Computed values

When gaseous Co(C14H20Si2) (C14H20Si2 has SMILES C[Si](C)(c1ccc[cH-]1)[Si](C)(C)[c-]1cccc1) (from the crystal with space group P21, 2 formula units per primitive cell) is calculated with r²SCAN on an unrelaxed geometry taken from a crystal, the energy of the S = 3/2 state relative to the S = 1/2 state is 118 kJ/mol and the energy of the S = 5/2 state relative to the S = 1/2 state is 529 kJ/mol. When gaseous Co(tBu-dad)2 (from the crystal with space group P212121, 4 formula units per primitive cell) is calculated with r²SCAN on an unrelaxed geometry taken from a crystal, the energy of the S = 3/2 state relative to the S = 1/2 state is 53 kJ/mol and the energy of the S = 5/2 state relative to the S = 1/2 state is 103 kJ/mol. When gaseous Cu(C7H10F6NO)2 (C7H10F6NO has SMILES CNC(C)CC([O-])(C(F)(F)F)C(F)(F)F) (from the crystal with space group P2/c, 2 formula units per primitive cell) is calculated with r²SCAN on an unrelaxed geometry taken from a crystal, the energy of the S = 3/2 state relative to the S = 1/2 state is 490 kJ/mol. We ran r²SCAN on an unrelaxed geometry taken from a crystal on gaseous V(thd)2O (from the crystal with space group P21, 2 formula units per primitive cell, an ordered model of a disordered crystal) and found that its energy of the S = 3/2 state relative to the S = 1/2 state is 285 kJ/mol. We ran r²SCAN on an unrelaxed geometry taken from a crystal on gaseous Co(C5Me5)2 (from the crystal with space group Cmce, 2 formula units per primitive cell) and found that its energy of the S = 3/2 state relative to the S = 1/2 state is 122 kJ/mol and its energy of the S = 5/2 state relative to the S = 1/2 state is 513 kJ/mol.